Calculated properties

With DFT-PBEsol, we obtain for GeTe₂ (P3₁21) a lowest optical-branch frequency at the BZ center (negative for an imaginary mode) of -31.40 cm⁻¹. With PET-OMat-S+D3(BJ) (machine-learned potential), we obtain for As₂O₃ (P31c) a lowest optical-branch frequency at the BZ center (negative for an imaginary mode) of 59.34 cm⁻¹. Calculations on ZrSi2 (Cmcm) (+3% uniaxial strain along [100]) with DFT-PBEsol yield a lowest optical-branch frequency at the BZ center (negative for an imaginary mode) of 146.0 cm⁻¹. Calculations on AlGa₅P₄Sb₂ (Pmm2) (under biaxial strain of +1.5% in the (001) plane, other dimensions fixed) with DFT-PBEsol yield a lowest optical-branch frequency at the BZ center (negative for an imaginary mode) of 50.32 cm⁻¹. With DFT-PBEsol, we obtain for Al₃Ni₂ (I4/mmm) a lowest optical-branch frequency at the BZ center (negative for an imaginary mode) of 146.4 cm⁻¹. Calculations on AuCs₂F₆K (Fm-3m) (lattice parameters set to Cs₂KCuF₆ values) with MACE-MPA-0 (machine-learned potential) yield a lowest optical-branch frequency at the BZ center (negative for an imaginary mode) of -48.38 cm⁻¹. With DFT-r2SCAN, we obtain for Co₂SnZn (Fm-3m) ((110)-plane biaxial strain: +1.6%) a lowest optical-branch frequency at the BZ center (negative for an imaginary mode) of 162.2 cm⁻¹. With DFT-PBEsol, we obtain for As₃La₆SbSe₂ (C2) a lowest optical-branch frequency at the BZ center (negative for an imaginary mode) of 78.80 cm⁻¹. With PET-OMat-S (machine-learned potential), we obtain for Ge₁₃Sn (I-4m2) a lowest optical-branch frequency at the BZ center (negative for an imaginary mode) of 41.72 cm⁻¹, a lattice thermal conductivity at 300 K, averaged over x, y and z of 22.25 W/(m K), a basal-plane (⊥ c) lattice thermal conductivity at T = 300 K of 26.14 W/(m K) and a mean phonon thermal conductivity κ_ph at 300 K, excluding phonon-isotope scattering of 24.12 W/(m K). Calculations on OsGaIn (I4mm) with DFT-PBEsol yield a lowest optical-branch frequency at the BZ center (negative for an imaginary mode) of 122.9 cm⁻¹. With BLYP+D3(BJ)+SOC, we obtain for CdH₆IrK (F-43m) a lowest optical-branch frequency at the BZ center (negative for an imaginary mode) of 40.51 cm⁻¹. Calculations on β-HgS ((001)-plane biaxial strain: +1%) with DFT-r2SCAN yield a lowest optical-branch frequency at the BZ center (negative for an imaginary mode) of 150.2 cm⁻¹. With r2SCAN+D3(BJ), we obtain for S₂Se₂TiW (P-3m1) (at 6 GPa) a lowest optical-branch frequency at the BZ center (negative for an imaginary mode) of 50.10 cm⁻¹. With DFT-PBEsol, we obtain for Al₃Ru₅ (P-6m2) a lowest optical-branch frequency at the BZ center (negative for an imaginary mode) of 62.31 cm⁻¹. Calculations on chalcopyrite As₂MgSi (at 2 GPa) with r2SCAN+D3(BJ)-ATM yield a lowest optical-branch frequency at the BZ center (negative for an imaginary mode) of 80.50 cm⁻¹, an average high-frequency dielectric constant of 8.577 and a directionally averaged long-wavelength refractive index of 2.929. With DFT-PBEsol, we obtain for Sb₃Se₂ (R-3m) ((0001)-plane biaxial strain: -1.2%) a lowest optical-branch frequency at the BZ center (negative for an imaginary mode) of 43.21 cm⁻¹. Calculations on MgAg2SnTe4 (I-4) with DFT-HSE06 yield a lowest optical-branch frequency at the BZ center (negative for an imaginary mode) of 30.83 cm⁻¹. With DFT-r2SCAN, we obtain for CoNiZr₂ (P2₁/m) (under biaxial strain of +1% in the (001) plane, other dimensions fixed) a lowest optical-branch frequency at the BZ center (negative for an imaginary mode) of 89.44 cm⁻¹. Calculations on Cs2PdF6 (P-3m1) (at 5 GPa) with DFT-r2SCAN yield a lowest optical-branch frequency at the BZ center (negative for an imaginary mode) of 81.05 cm⁻¹, an average high-frequency dielectric constant of 2.822, a directionally averaged long-wavelength refractive index of 1.680 and a Δn (n_e − n_o) of -0.030. With DFT (LDA), we obtain for Ir₂VZn (P4/mmm) a lowest optical-branch frequency at the BZ center (negative for an imaginary mode) of 92.34 cm⁻¹. With DFT-PBEsol, we obtain for AgCd₃ (Cmmm) a lowest optical-branch frequency at the BZ center (negative for an imaginary mode) of 56.52 cm⁻¹. Calculations on Al₆As₂P₃Sb (P3m1) with DFT-PBEsol yield a lowest optical-branch frequency at the BZ center (negative for an imaginary mode) of 39.95 cm⁻¹, a lattice thermal conductivity at 300 K, averaged over x, y and z of 23.17 W/(m K), a basal-plane (⊥ c) lattice thermal conductivity at T = 300 K of 29.48 W/(m K) and a mean phonon thermal conductivity κ_ph at 300 K, excluding phonon-isotope scattering of 23.26 W/(m K). Calculations on K₂LiNaS₂ (P-4m2) with DFT-PBEsol yield a lowest optical-branch frequency at the BZ center (negative for an imaginary mode) of 92.92 cm⁻¹, an average high-frequency dielectric constant of 3.648, a directionally averaged long-wavelength refractive index of 1.910 and a Δn (n_e − n_o) of -0.008. Calculations on AsGa₃InSb₃ (P3m1) (lattice parameters set to InGa₃PSb₃ values) with DFT-r2SCAN yield a lowest optical-branch frequency at the BZ center (negative for an imaginary mode) of 30.68 cm⁻¹. Calculations on NNbO₂Sr (I4cm) (ε = +1% along [110], all other strain components zero) with DFT-r2SCAN yield a lowest optical-branch frequency at the BZ center (negative for an imaginary mode) of 57.20 cm⁻¹. Calculations on CaO2 (Immm) (at 10 GPa) with DFT-PBEsol yield a lowest optical-branch frequency at the BZ center (negative for an imaginary mode) of 256.4 cm⁻¹. With MACE-MPA-0 (machine-learned potential), we obtain for BeHgS₄Zn₂ (R3m) a lowest optical-branch frequency at the BZ center (negative for an imaginary mode) of 32.23 cm⁻¹. With DFT-HSE06, we obtain for GeIrW (F-43m) a lowest optical-branch frequency at the BZ center (negative for an imaginary mode) of 181.6 cm⁻¹. With DFT-PBEsol, we obtain for ordered AlP₀.₂₅As₀.₇₅ (Pmm2) a lowest optical-branch frequency at the BZ center (negative for an imaginary mode) of 84.38 cm⁻¹. With DFT-r2SCAN, we obtain for TaNbGe (Fmmm) a lowest optical-branch frequency at the BZ center (negative for an imaginary mode) of 75.67 cm⁻¹. With DFT-PBEsol, we obtain for MgAgInSn (P3m1) a lowest optical-branch frequency at the BZ center (negative for an imaginary mode) of 66.55 cm⁻¹, an ab-plane electron-phonon resistivity at 300 K of 19.11 μΩ cm, a c-axis ρ_e-ph at 300 K of 21.66 μΩ cm, a λ of 0.566 and a conduction-electron mean free path at 300 K of 8.435 nm. With DFT-PBEsol, we obtain for Ag₃Au₂Zn (P4/mmm) a lowest optical-branch frequency at the BZ center (negative for an imaginary mode) of 63.54 cm⁻¹.